Computed values

At the GGA-PBEsol level, ZrTi₂N₃ (I4/mmm, No. 139) shows a volume of 10.3 Å³ per atom.
At the GGA-PBE level, SnWS₄ (Imma, No. 74) ((001) plane strained biaxially by +0.5%) shows a volume of 24.0 Å³ per atom.